DFT results

HfO2 (polar orthorhombic Pca2₁) doped with Ca on 6.25% of the cation sublattice and charge-balanced by vacancies on 3.12% of O sites, (001) film at 0% biaxial strain, one quasi-random Hf30Ca2O62 cell, uniform polarization reversal with the polar and spacer layers swapping roles
functional: r²SCAN
remark: not checked against measurements
energy offset of the reversed-polarization state from the starting state, without dopant migration: 43.3 meV per formula unit
half the switched polarization along c: 45.1 μC cm⁻²

clean InP(110) surface after uptake of 2.7 Cl atoms/nm², 1.47 nm² cell
functional: r2SCAN+rVV10
remark: a rebuilt layer, which a real surface needn't reach
initial mean Bader charge on lifted surface In with 2 bonds to added Cl: 0.87 e
Bader charge after modification (mean), lifted surface In bonded to 2 added Cl: 1.26 e
mean bond length before surface treatment for the retained back bonds to phosphorus of a lifted surface indium atom binding 2 added Cl: 2.509 Å
In–P bond length following modification, averaged over the intact back bonds of raised surface In bonded to 2 added Cl: 2.585 Å

Ru [P6_3/mmc], atomic B_ads on the (0001) face, unreconstructed, with the A step (close-packed, with a square microfacet), on the vicinal (01-19) surface with terraces 10.5 Å wide on average, between A and B steps in turn, one B per 8.1 Å of step, with B at the step, in an fcc hollow, bonded to 2 Ru of the terrace and 1 Ru of the step's edge
functional: GGA-PBEsol
remark: not checked against measurements; on a coarse k-mesh; may be a saddle
E − E(most stable step site): 1.50 eV

O interstitial in amorphous In2O3, mean over sites
functional: DD-PBE0 + transition-state theory with r2SCAN prefactors
remark: a learned potential made the glass; not checked against measurements; it may sooner change its charge at most sites; a lower hop is often missed
log10 of the lowest-barrier hop rate per second, charge 0, O-O bond passing to another pair of O, at 100 °C: -5.2
log10 of the lowest-barrier hop rate per second, charge 0, O-O bond passing to another pair of O, at 250 °C: 0.0
log10 of the lowest-barrier hop rate per second, charge 0, O-O bond passing to another pair of O, at 400 °C: 2.9

HfSiO4 [I41/amd], B on Si's site next to F on O's site, in its lowest form at each charge
functional: DD-r2SCAN
remark: not checked against measurements
algebraically smallest eigenvalue of Pij, the elastic dipole tensor, in the 0 charge state (positive if the crystal expands): -11.6 eV
P2 (q = 0), elastic dipole tensor eigenvalue with P1 ≤ P2 ≤ P3 (positive for expansion): -8.5 eV
largest principal value of the elastic dipole tensor in charge state 0 (positive for lattice expansion): 0.4 eV

4H-SiC [P63mc], vanadium (V, which isn't a vacancy) on Si's site next to interstitial F, 4H polytype, charge +1, spin 1/2, on the quasi-cubic site of Si, about C1 symmetry, nucleus: F with 1 C at 1.44 Å and 1 V at 1.85 Å, part of the defect, 1.85 Å from the atom with the most spin
functional: PBEsol on HSE06 geometries
remark: in a test radical the isotropic part was over 25% off the all-electron value
isotropic ¹⁹F hyperfine coupling constant: 29.5 MHz
¹⁹F axial hyperfine parameter (A∥ − a_iso)/2: 11.9 MHz

amorphous 2:1:2 indium-gallium-zinc oxide, O atom (bonded to 1 In and 2 Zn; to 2 In and 2 Zn without the defect; 3.78 Å from the defect) at an O vacancy holding two H (charge +2; as one H on metal and a hydroxyl; the missing O was bonded to 3 In and 1 Zn; nearest metals Zn at 1.9 Å, In at 2.1 Å, In at 2.2 Å, Ga at 3.7 Å and In at 3.8 Å)
functional: LAK on r2SCAN geometries
remark: such values missed their lab check; a learned potential made the glass; the sign means little, as η is near 1
NQCC C_Q for ¹⁷O: -3.27 MHz

OH-terminated m-HfO2(001) (7.6 bridging OH nm⁻²), C atom (bonded to H, N and C; one of 2 alike) of intact adsorbed pyridine, coverage 0.95 per nm²
functional: HSE06 ΔSCF on r2SCAN+rVV10 geometries
remark: its lab check passed, but had no case like this
C 1s binding energy (referenced to the vacuum level of the adsorbate-free surface, calibrated to one measured line): 291.20 eV

interstitial H near the interface of amorphous Al2O3 on SnO(001), 0.2 Å into the SnO from interface 1, bonded to 1 O at charge +1, bonded to 1 Sn at charge -1
functional: HSE06+D3(BJ)
remark: one site in one model; shallow levels aren't counted
charge state stable throughout the band gap of SnO: 1 e

N2H4* dissociation to 2 NH2* on Mo(110) pre-covered with 5.3 Cl atoms/nm², 1.12 nm² cell
functional: harmonic transition-state theory on rev-vdW-DF2
remark: this method missed its lab check on clean surfaces' barriers; the layer rearranges into a higher form than its reference, and a lower one may exist; any barrier to entering the layer is left out
log10(reaction probability per collision from the gas) at 300 °C, site blocking by the layer ignored: 0.0

non-defective Al–O bond near the amorphous Al2O3/1L-MoS2 interface, 2.1 Å into the amorphous Al2O3 from interface 1, total charge 0, reaction: Al-O + H2 → Al-H + H-O
functional: HISS
remark: one path at one site in one model; may include a change elsewhere in the stack; the end differs between HSE06 and r2SCAN; not checked against measurements
EFS relative to neutral site + H2(g): 1.16 eV

amorphous Al2O3 film on amorphous InGaZnO4, O atom (bonded to 1 Al at 1.76 Å and 2 In at 2.05 to 2.16 Å; 4.2 Å from the defect's centre; 2.0 Å into the amorphous InGaZnO4 from the interface) at an O vacancy with added 2 Cl (charge 0; 0.9 Å into the amorphous InGaZnO4 from the interface) in a stack
functional: HSE06 ΔSCF
remark: atoms' shifts narrowly missed their lab check; one small model of the interface; includes a wider rearrangement of the stack
O 1s chemical shift from the average binding energy in the bulk-like region of the amorphous InGaZnO4 in the absence of the defect: -0.62 eV